Formula; System; Theory; Remark; Result
Ru(0001) (clean surface); "reaction [C4H9S]* + CoCp2 → C5H5* + [C4H9S]Co(C5H5) (CoCp2 = bis(cyclopentadienyl)cobalt) at a full inhibitor layer of butanethiol (bound by BuSH → C4H9S* + ½ H2; 5.7 per nm²), simulation cell cross-section 1.57 nm²"; r²SCAN+rVV10; "not checked against measurements; from a constrained structure, not a true saddle"; "TS energy relative to separated reactants 5.11 eV; transition-state energy relative to the adsorbed state 5.63 eV"
W(110) (clean surface); "reaction LaCp3 → C15H14La* + H* (by C-H scission; LaCp3 = tris(cyclopentadienyl)lanthanum) at a full inhibitor layer of aniline (bound by aniline → C6H6N* + ½ H2; 2.7 per nm²), less one molecule per cell,, simulation cell cross-section 1.48 nm²"; optB88-vdW//r²SCAN+rVV10; not checked against measurements; "TS energy relative to separated reactants -1.24 eV; transition-state energy relative to the adsorbed state 0.36 eV; ΔE‡ shift of the TS level by the inhibitor (inhibited − uninhibited, best site on each) 1.47 eV; ΔE_rxn (separated reactants → adsorbed products) -2.23 eV"
clean TiN(100) surface; "reaction Mo(CO)6 → Mo(CO)5* + CO* at a full inhibitor layer of iodoethane (bound by EtI → C2H5* + I*; 1.7 per nm²), less one molecule per cell,, simulation cell cross-section 1.78 nm²"; optB88-vdW//r²SCAN+rVV10; "not checked against measurements; from a constrained structure, not a true saddle; its electronic state is in doubt"; "TS energy relative to separated reactants -0.75 eV; transition-state energy relative to the adsorbed state 0.51 eV; ΔE‡ shift of the TS level by the inhibitor (inhibited − uninhibited, best site on each) 0.07 eV"
a-SiO2 with an OH site density of 4.1 sites/nm²; "reaction O-[C6H15Si]* + Ru(EtCp)2 → O-Ru(EtCp)* + [C6H15Si]EtCp (Ru(EtCp)2 = bis(ethylcyclopentadienyl)ruthenium) at a full inhibitor layer of (tert-butyl)(dimethylamino)dimethylsilane (bound by SiMe2(tBu)(NMe2) + H* → SiC6H15* + C2H7N; 2.1 per nm²), simulation cell cross-section 1.45 nm²"; r²SCAN+rVV10; "not checked against measurements; from a constrained structure, not a true saddle; one patch of a glass that a learned potential made; the slab has a lower form"; "TS energy relative to separated reactants 5.31 eV; transition-state energy relative to the adsorbed state 6.12 eV"
a-Si2N2O (NH2: 1.7 nm⁻², OH: 3.4 nm⁻², NH: 3.4 nm⁻²); "reaction O-[C3H9Si]* + Hf(NMe2)4 → O-Hf(NMe2)3* + [C3H9Si]NMe2 (Hf(NMe2)4 = tetrakis(dimethylamido)hafnium) at a full inhibitor layer of (dimethylamino)trimethylsilane (bound by SiMe3(NMe2) + H* → SiC3H9* + C2H7N; 2.5 per nm²), simulation cell cross-section 1.18 nm²"; r²SCAN+rVV10; "not checked against measurements; an unconfirmed saddle; its edge-sharing tetrahedra may be unusually reactive; one patch of a glass that a learned potential made; the slab has a lower form"; "TS energy relative to separated reactants 1.85 eV; transition-state energy relative to the adsorbed state 2.54 eV"
amorphous Al2O3 with 7.2 OH per nm²; reaction O-H* + RuO4 → O-RuO3(OH)*, 1.11 nm² cell; rev-vdW-DF2//r²SCAN+rVV10; "r2SCAN+rVV10 missed its lab check on barriers; one patch of a glass that a learned potential made; the slab has a lower form"; TS energy relative to separated reactants 0.77 eV
hydroxylated (-111) surface of monoclinic ZrO2, with 4.5 bridging OH groups per nm²; reaction O-H* + MoO2(acac)2 → O-MoO2(acac)* + Hacac (MoO2(acac)2 = bis(acetylacetonato)dioxomolybdenum), simulation cell cross-section 1.33 nm²; rev-vdW-DF2//r²SCAN+rVV10; r2SCAN+rVV10 missed its lab check on barriers; TS energy relative to separated reactants -0.88 eV
Si(100)-(2×1), with one NH2 and one H on each dimer, and every NH2 on the same side of the row; reaction N-H* + Hf(MeCp)2Me(OMe) → N-Hf(MeCp)2(OMe)* + CH4 (Hf(MeCp)2Me(OMe) = methoxo(methyl)bis(methylcyclopentadienyl)hafnium), 1.18 nm² cell; r²SCAN+rVV10; this method missed its lab check on barriers; TS energy relative to separated reactants 0.28 eV
Cu(111) (clean surface); "reaction [C4H9S]* + TiBr4 → Br* + [C4H9S]TiBr3 at a full inhibitor layer of butanethiol (bound by BuSH → C4H9S* + ½ H2; 6.1 per nm²), simulation cell cross-section 1.48 nm²"; rev-vdW-DF2//r²SCAN+rVV10; "not checked against measurements; an inhibitor lifts off the surface, over an unknown barrier; includes a rearrangement of the surface; the top may be a constrained point on the way into the layer"; TS energy relative to separated reactants 2.79 eV
a-HfO2 with an OH site density of 6.7 sites/nm²; "reaction HfCl4 → HfCl3* + Cl* at a full inhibitor layer of methanethiol (bound by MeSH + OH* → CH3S* + H2O; 3.3 per nm²), simulation cell cross-section 1.19 nm²"; HSE06-D3(BJ)//r²SCAN+rVV10; "not checked against measurements; from a constrained structure, not a true saddle; one patch of a glass that a learned potential made; the constraint may raise the top"; "TS energy relative to separated reactants -1.02 eV; transition-state energy relative to the adsorbed state 0.77 eV; ΔE‡ shift of the TS level by the inhibitor (inhibited − uninhibited, best site on each) 1.35 eV"
Co(0001) (clean surface); reaction Ru(PhEt)(Et-chd) → Ru(PhEt)* + Et-chd* (Ru(PhEt)(Et-chd) = (1-ethyl-1,4-cyclohexadiene)(ethylbenzene)ruthenium), simulation cell cross-section 1.47 nm²; r²SCAN+rVV10; "this method missed its lab check on barriers; from a constrained structure, not a true saddle"; TS energy relative to separated reactants -1.30 eV
bare CoSi2(111), ending in a Si-Co-Si trilayer; "reaction Hf(NMe2)4 → Hf(NMe2)3* + NMe2* (Hf(NMe2)4 = tetrakis(dimethylamido)hafnium) at a full inhibitor layer of butanethiol (bound by BuSH → C4H9S* + H*; 3.6 per nm²), 1.10 nm² cell"; optB88-vdW//r²SCAN+rVV10; "not checked against measurements; a surface atom is drawn up, over an unknown barrier; from a constrained structure, not a true saddle"; "TS energy relative to separated reactants 4.17 eV; transition-state energy relative to the adsorbed state 5.29 eV; ΔE‡ shift of the TS level by the inhibitor (inhibited − uninhibited, best site on each) 6.68 eV"
Mo(110) (clean surface); "reaction Si(NCO)4 → Si(NCO)3* + NCO* at a full inhibitor layer of aniline (bound by aniline → C6H6N* + ½ H2; 2.6 per nm²), less one molecule per cell,, simulation cell cross-section 1.54 nm²"; rev-vdW-DF2//r²SCAN+rVV10; not checked against measurements; "TS energy relative to separated reactants -2.76 eV; ΔE‡ shift of the TS level by the inhibitor (inhibited − uninhibited, best site on each) 0.98 eV; ΔE_rxn (separated reactants → adsorbed products) -2.85 eV"
clean tungsten-terminated WC(0001); "reaction HfCl4 → HfCl3* + Cl* at a full inhibitor layer of aniline (bound by aniline → C6H6N* + ½ H2; 3.4 per nm²), less one molecule per cell,, simulation cell cross-section 0.88 nm²"; r²SCAN+rVV10; "not checked against measurements; from a constrained structure, not a true saddle; the layer has a lower form"; TS energy relative to separated reactants -2.41 eV
wz-CoO(0001) with 5.7 bridging OH nm⁻², as a model of the native oxide on cobalt; reaction O-H* + Mo(cht)(CO)3 → O-Mo(CO)3(cht·H)* (Mo(cht)(CO)3 = tricarbonyl(cycloheptatriene)molybdenum), simulation cell cross-section 1.40 nm²; HSE06-D3(BJ)//r²SCAN+rVV10; r2SCAN+rVV10 missed its lab check on barriers; TS energy relative to separated reactants 0.22 eV
distorted cubic TaN(100), bare; "reaction [C2H5O]* + HfCl4 → Cl* + [C2H5O]HfCl3 at a full inhibitor layer of ethanol (bound by EtOH → C2H5O* + ½ H2; 7.8 per nm²), simulation cell cross-section 1.54 nm²"; optB88-vdW//r²SCAN+rVV10; "not checked against measurements; a structure isn't fully relaxed; from a constrained structure, not a true saddle; its electronic state is in doubt; the ideal slab's distortion is peculiar to this cell"; "TS energy relative to separated reactants 4.36 eV; transition-state energy relative to the adsorbed state 4.84 eV"